Calculated properties

| Crystal | Symmetry | Theory | Result |
|---|---|---|---|
| BiSiTe₃ | R-3 | r2SCAN+rVV10 | square root of the c-axis mean-square displacement (MSD) of Bi at 298 K 0.173 Å; root-mean-square displacement of bismuth perpendicular to the c axis at 298 K 0.120 Å; square root of the c-axis mean-square displacement (MSD) of Si at 298 K 0.143 Å; root-mean-square displacement of silicon perpendicular to the c axis at 298 K 0.114 Å; square root of the c-axis mean-square displacement (MSD) of Te at 298 K 0.149 Å; root-mean-square displacement of tellurium perpendicular to the c axis at 298 K 0.124 Å |
| BaZnS2 | Pnma | r2SCAN+rVV10 | rms vibrational amplitude of Ba in the a direction at 298 K 0.139 Å; root mean square displacement (RMSD) of Ba along the crystallographic b axis at 298 K 0.086 Å; square root of the c-axis mean-square displacement (MSD) of Ba at 298 K 0.100 Å; rms vibrational amplitude of Zn in the a direction at 298 K 0.110 Å; root mean square displacement (RMSD) of Zn along the crystallographic b axis at 298 K 0.100 Å; square root of the c-axis mean-square displacement (MSD) of Zn at 298 K 0.099 Å |
| silicon diselenide | P2₁/c | r2SCAN+rVV10 | rms vibrational amplitude of Si in the a direction at 298 K 0.149 Å; root mean square displacement (RMSD) of Si along the crystallographic b axis at 298 K 0.131 Å; square root of the c-axis mean-square displacement (MSD) of Si at 298 K 0.112 Å; rms vibrational amplitude of Se in the a direction at 298 K 0.159 Å; root mean square displacement (RMSD) of Se along the crystallographic b axis at 298 K 0.141 Å; square root of the c-axis mean-square displacement (MSD) of Se at 298 K 0.133 Å |
| MgBaPF | P4/nmm | r2SCAN | square root of the c-axis mean-square displacement (MSD) of Ba at 298 K 0.099 Å; root-mean-square displacement of barium perpendicular to the c axis at 298 K 0.096 Å; square root of the c-axis mean-square displacement (MSD) of Mg at 298 K 0.102 Å; root-mean-square displacement of magnesium perpendicular to the c axis at 298 K 0.087 Å; square root of the c-axis mean-square displacement (MSD) of P at 298 K 0.095 Å; root-mean-square displacement of phosphorus perpendicular to the c axis at 298 K 0.087 Å |
| CrAlSe₃ | Pnma | r2SCAN | rms vibrational amplitude of Al in the a direction at 298 K 0.110 Å; root mean square displacement (RMSD) of Al along the crystallographic b axis at 298 K 0.095 Å; square root of the c-axis mean-square displacement (MSD) of Al at 298 K 0.106 Å; rms vibrational amplitude of Cr in the a direction at 298 K 0.096 Å; root mean square displacement (RMSD) of Cr along the crystallographic b axis at 298 K 0.084 Å; square root of the c-axis mean-square displacement (MSD) of Cr at 298 K 0.091 Å |
| monoclinic triiron tetraselenide | - | r2SCAN+rVV10 | rms vibrational amplitude of Fe in the a direction at 298 K 0.125 Å; root mean square displacement (RMSD) of Fe along the crystallographic b axis at 298 K 0.106 Å; square root of the c-axis mean-square displacement (MSD) of Fe at 298 K 0.115 Å; rms vibrational amplitude of Se in the a direction at 298 K 0.100 Å; root mean square displacement (RMSD) of Se along the crystallographic b axis at 298 K 0.092 Å; square root of the c-axis mean-square displacement (MSD) of Se at 298 K 0.096 Å |
| SnLi₂TeO₆ | Pnn2 | r2SCAN | rms vibrational amplitude of Li in the a direction at 298 K 0.114 Å; root mean square displacement (RMSD) of Li along the crystallographic b axis at 298 K 0.146 Å; square root of the c-axis mean-square displacement (MSD) of Li at 298 K 0.136 Å; rms vibrational amplitude of Sn in the a direction at 298 K 0.071 Å; root mean square displacement (RMSD) of Sn along the crystallographic b axis at 298 K 0.056 Å; square root of the c-axis mean-square displacement (MSD) of Sn at 298 K 0.061 Å |
| AgYSrSe₂S | Cmcm | r2SCAN | rms vibrational amplitude of Y in the a direction at 298 K 0.083 Å; root mean square displacement (RMSD) of Y along the crystallographic b axis at 298 K 0.100 Å; square root of the c-axis mean-square displacement (MSD) of Y at 298 K 0.089 Å; rms vibrational amplitude of Se in the a direction at 298 K 0.096 Å; root mean square displacement (RMSD) of Se along the crystallographic b axis at 298 K 0.094 Å; square root of the c-axis mean-square displacement (MSD) of Se at 298 K 0.102 Å |
| orthorhombic palladium disulfide | - | r2SCAN+rVV10 | rms vibrational amplitude of Pd in the a direction at 298 K 0.072 Å; root mean square displacement (RMSD) of Pd along the crystallographic b axis at 298 K 0.072 Å; square root of the c-axis mean-square displacement (MSD) of Pd at 298 K 0.146 Å; rms vibrational amplitude of S in the a direction at 298 K 0.082 Å; root mean square displacement (RMSD) of S along the crystallographic b axis at 298 K 0.080 Å; square root of the c-axis mean-square displacement (MSD) of S at 298 K 0.134 Å |
| K2NiF4-type barium orthostannate | - | r2SCAN | square root of the c-axis mean-square displacement (MSD) of Ba at 298 K 0.072 Å; root-mean-square displacement of barium perpendicular to the c axis at 298 K 0.084 Å; square root of the c-axis mean-square displacement (MSD) of Sn at 298 K 0.062 Å; root-mean-square displacement of tin perpendicular to the c axis at 298 K 0.056 Å; square root of the c-axis mean-square displacement (MSD) of O at 298 K 0.093 Å; root-mean-square displacement of oxygen perpendicular to the c axis at 298 K 0.097 Å |
| scandium vanadate | Cmcm | r2SCAN | rms vibrational amplitude of O in the a direction at 298 K 0.092 Å; root mean square displacement (RMSD) of O along the crystallographic b axis at 298 K 0.094 Å; square root of the c-axis mean-square displacement (MSD) of O at 298 K 0.090 Å |
| MnCs₂F₅ | P4/mmm | r2SCAN+U | square root of the c-axis mean-square displacement (MSD) of Cs at 298 K 0.131 Å; root-mean-square displacement of cesium perpendicular to the c axis at 298 K 0.174 Å; square root of the c-axis mean-square displacement (MSD) of Mn at 298 K 0.092 Å; root-mean-square displacement of manganese perpendicular to the c axis at 298 K 0.116 Å; square root of the c-axis mean-square displacement (MSD) of F at 298 K 0.141 Å; root-mean-square displacement of fluorine perpendicular to the c axis at 298 K 0.150 Å |
| WInO₂ | C2/m | r2SCAN+U | rms vibrational amplitude of O in the a direction at 298 K 0.097 Å; root mean square displacement (RMSD) of O along the crystallographic b axis at 298 K 0.089 Å; square root of the c-axis mean-square displacement (MSD) of O at 298 K 0.081 Å |
| SnMn₃O₈ | P6₃mc | r2SCAN+U | square root of the c-axis mean-square displacement (MSD) of Mn at 298 K 0.064 Å; root-mean-square displacement of manganese perpendicular to the c axis at 298 K 0.053 Å; square root of the c-axis mean-square displacement (MSD) of Sn at 298 K 0.055 Å; root-mean-square displacement of tin perpendicular to the c axis at 298 K 0.061 Å; square root of the c-axis mean-square displacement (MSD) of O at 298 K 0.074 Å; root-mean-square displacement of oxygen perpendicular to the c axis at 298 K 0.067 Å |
| trigonal GST | - | r2SCAN+rVV10 | square root of the c-axis mean-square displacement (MSD) of Ge at 298 K 0.148 Å; root-mean-square displacement of germanium perpendicular to the c axis at 298 K 0.124 Å; square root of the c-axis mean-square displacement (MSD) of Sb at 298 K 0.156 Å; root-mean-square displacement of antimony perpendicular to the c axis at 298 K 0.106 Å; square root of the c-axis mean-square displacement (MSD) of Te at 298 K 0.136 Å; root-mean-square displacement of tellurium perpendicular to the c axis at 298 K 0.102 Å |
| K₂CrCl₅·H₂O | Pnma | r2SCAN+U | rms vibrational amplitude of Cl in the a direction at 298 K 0.173 Å; root mean square displacement (RMSD) of Cl along the crystallographic b axis at 298 K 0.160 Å; square root of the c-axis mean-square displacement (MSD) of Cl at 298 K 0.166 Å |
| Sr4FePtO8 | Cmmm | r2SCAN+U | rms vibrational amplitude of Pt in the a direction at 298 K 0.050 Å; root mean square displacement (RMSD) of Pt along the crystallographic b axis at 298 K 0.056 Å; square root of the c-axis mean-square displacement (MSD) of Pt at 298 K 0.050 Å; rms vibrational amplitude of O in the a direction at 298 K 0.098 Å; root mean square displacement (RMSD) of O along the crystallographic b axis at 298 K 0.101 Å; square root of the c-axis mean-square displacement (MSD) of O at 298 K 0.098 Å |
| Ba2PbO3 | P-1 | r2SCAN | rms vibrational amplitude of O in the a direction at 298 K 0.138 Å; root mean square displacement (RMSD) of O along the crystallographic b axis at 298 K 0.124 Å; square root of the c-axis mean-square displacement (MSD) of O at 298 K 0.125 Å |
| CrAlCa₂O₅ | Ima2 | r2SCAN+U | rms vibrational amplitude of Ca in the a direction at 298 K 0.071 Å; root mean square displacement (RMSD) of Ca along the crystallographic b axis at 298 K 0.074 Å; square root of the c-axis mean-square displacement (MSD) of Ca at 298 K 0.089 Å; rms vibrational amplitude of Al in the a direction at 298 K 0.058 Å; root mean square displacement (RMSD) of Al along the crystallographic b axis at 298 K 0.063 Å; square root of the c-axis mean-square displacement (MSD) of Al at 298 K 0.065 Å |
| Sn₂ZrBa₃O₉ | P-3m1 | r2SCAN | square root of the c-axis mean-square displacement (MSD) of O at 298 K 0.088 Å; root-mean-square displacement of oxygen perpendicular to the c axis at 298 K 0.088 Å |
| HfFeSbO₆ | P4₂nm | r2SCAN+U | square root of the c-axis mean-square displacement (MSD) of Fe at 298 K 0.056 Å; root-mean-square displacement of iron perpendicular to the c axis at 298 K 0.068 Å; square root of the c-axis mean-square displacement (MSD) of Hf at 298 K 0.052 Å; root-mean-square displacement of hafnium perpendicular to the c axis at 298 K 0.063 Å; square root of the c-axis mean-square displacement (MSD) of Sb at 298 K 0.048 Å; root-mean-square displacement of antimony perpendicular to the c axis at 298 K 0.053 Å |
| AlAgGe₂O₆ | C2/c | r2SCAN | rms vibrational amplitude of Ge in the a direction at 298 K 0.084 Å; root mean square displacement (RMSD) of Ge along the crystallographic b axis at 298 K 0.093 Å; square root of the c-axis mean-square displacement (MSD) of Ge at 298 K 0.084 Å; rms vibrational amplitude of O in the a direction at 298 K 0.115 Å; root mean square displacement (RMSD) of O along the crystallographic b axis at 298 K 0.122 Å; square root of the c-axis mean-square displacement (MSD) of O at 298 K 0.113 Å |
| Ag2PdPt3S8 | P2/m | r2SCAN | rms vibrational amplitude of Pt in the a direction at 298 K 0.078 Å; root mean square displacement (RMSD) of Pt along the crystallographic b axis at 298 K 0.070 Å; square root of the c-axis mean-square displacement (MSD) of Pt at 298 K 0.073 Å; rms vibrational amplitude of S in the a direction at 298 K 0.089 Å; root mean square displacement (RMSD) of S along the crystallographic b axis at 298 K 0.081 Å; square root of the c-axis mean-square displacement (MSD) of S at 298 K 0.088 Å |
| BaLi₂SiS₄ | I-42m | r2SCAN | square root of the c-axis mean-square displacement (MSD) of Li at 298 K 0.168 Å; root-mean-square displacement of lithium perpendicular to the c axis at 298 K 0.136 Å; square root of the c-axis mean-square displacement (MSD) of Ba at 298 K 0.100 Å; root-mean-square displacement of barium perpendicular to the c axis at 298 K 0.102 Å; square root of the c-axis mean-square displacement (MSD) of Si at 298 K 0.096 Å; root-mean-square displacement of silicon perpendicular to the c axis at 298 K 0.087 Å |
| RbCdAuS2 | Pcca | r2SCAN+rVV10 | rms vibrational amplitude of Rb in the a direction at 298 K 0.164 Å; root mean square displacement (RMSD) of Rb along the crystallographic b axis at 298 K 0.162 Å; square root of the c-axis mean-square displacement (MSD) of Rb at 298 K 0.203 Å; rms vibrational amplitude of Cd in the a direction at 298 K 0.147 Å; root mean square displacement (RMSD) of Cd along the crystallographic b axis at 298 K 0.200 Å; square root of the c-axis mean-square displacement (MSD) of Cd at 298 K 0.127 Å |
| SrTa2O6 | C2/m | r2SCAN | rms vibrational amplitude of Sr in the a direction at 298 K 0.114 Å; root mean square displacement (RMSD) of Sr along the crystallographic b axis at 298 K 0.078 Å; square root of the c-axis mean-square displacement (MSD) of Sr at 298 K 0.084 Å; rms vibrational amplitude of Ta in the a direction at 298 K 0.064 Å; root mean square displacement (RMSD) of Ta along the crystallographic b axis at 298 K 0.057 Å; square root of the c-axis mean-square displacement (MSD) of Ta at 298 K 0.069 Å |
| CmHCl₂ | R3m | r2SCAN+rVV10 | rms vibrational amplitude of curium parallel to c at 298 K 0.112 Å; rms displacement of Cm perpendicular to c at 298 K 0.074 Å; square root of the c-axis mean-square displacement (MSD) of H at 298 K 0.177 Å; root-mean-square displacement of hydrogen perpendicular to the c axis at 298 K 0.131 Å; square root of the c-axis mean-square displacement (MSD) of Cl at 298 K 0.105 Å; root-mean-square displacement of chlorine perpendicular to the c axis at 298 K 0.109 Å |
| BiBaNa | P-62m | r2SCAN+rVV10 | square root of the c-axis mean-square displacement (MSD) of Na at 298 K 0.144 Å; root-mean-square displacement of sodium perpendicular to the c axis at 298 K 0.151 Å; square root of the c-axis mean-square displacement (MSD) of Ba at 298 K 0.116 Å; root-mean-square displacement of barium perpendicular to the c axis at 298 K 0.122 Å; square root of the c-axis mean-square displacement (MSD) of Bi at 298 K 0.106 Å; root-mean-square displacement of bismuth perpendicular to the c axis at 298 K 0.117 Å |
| zirconium nitride bromide | Pmmn | r2SCAN+rVV10 | rms vibrational amplitude of Zr in the a direction at 298 K 0.064 Å; root mean square displacement (RMSD) of Zr along the crystallographic b axis at 298 K 0.065 Å; square root of the c-axis mean-square displacement (MSD) of Zr at 298 K 0.098 Å; rms vibrational amplitude of N in the a direction at 298 K 0.068 Å; root mean square displacement (RMSD) of N along the crystallographic b axis at 298 K 0.065 Å; square root of the c-axis mean-square displacement (MSD) of N at 298 K 0.111 Å |
| Ba3As2O | Pbam | r2SCAN+rVV10 | rms vibrational amplitude of O in the a direction at 298 K 0.139 Å; root mean square displacement (RMSD) of O along the crystallographic b axis at 298 K 0.149 Å; square root of the c-axis mean-square displacement (MSD) of O at 298 K 0.092 Å |
| CrInO₃ | R-3 | r2SCAN+U | square root of the c-axis mean-square displacement (MSD) of In at 298 K 0.064 Å; root-mean-square displacement of indium perpendicular to the c axis at 298 K 0.060 Å; square root of the c-axis mean-square displacement (MSD) of Cr at 298 K 0.058 Å; root-mean-square displacement of chromium perpendicular to the c axis at 298 K 0.054 Å; square root of the c-axis mean-square displacement (MSD) of O at 298 K 0.073 Å; root-mean-square displacement of oxygen perpendicular to the c axis at 298 K 0.068 Å |
| Er(OH)2Cl | P21/m | r2SCAN+rVV10 | rms vibrational amplitude of H in the a direction at 298 K 0.166 Å; root mean square displacement (RMSD) of H along the crystallographic b axis at 298 K 0.183 Å; square root of the c-axis mean-square displacement (MSD) of H at 298 K 0.125 Å; rms vibrational amplitude of Cl in the a direction at 298 K 0.114 Å; root mean square displacement (RMSD) of Cl along the crystallographic b axis at 298 K 0.097 Å; square root of the c-axis mean-square displacement (MSD) of Cl at 298 K 0.094 Å |